Q: What does PBEsol give for Sc2P in P4/nmm (on the lattice of Sc2As)?
A: The resistivity ρ at 300 K is 45.1 μΩ cm.

Q: What does r2SCAN give for HfZrC in Pmn21?
A: The resistivity ρ at 300 K is 30.1 μΩ cm.